Compound & Symmetry & Theory & Result \\
\hline
Tm5Re2O12 & C2/m & r2SCAN & bulk/shear modulus ratio 2.19; longitudinal speed of sound 5.58 km s⁻¹; sound velocity v_T (shear mode) 2.97 km s⁻¹; mean sound velocity v_m 3.32 km s⁻¹; Debye temperature 426 K; κ_L,min 1.2 W/m-K \\
copper(II) tetrachlorogallate & P21/c & r²SCAN+U+rVV10 & mean Cu spin moment together with the spin it induces in its surroundings 1 μB \\
CoRuIr & Imm2 & r2SCAN & theoretical band gap with SOC 0.00 eV \\
Sr2CoTaO6 & C2/m & r²SCAN + spin-orbit coupling & valence-band spin splitting 0.00 meV; valence-band linear Rashba/Dresselhaus spin-splitting coefficient 0.00 eV Å; spin-orbit-induced spin splitting in the conduction band 0.00 meV; spin-splitting coefficient α for conduction electrons 0.00 eV Å \\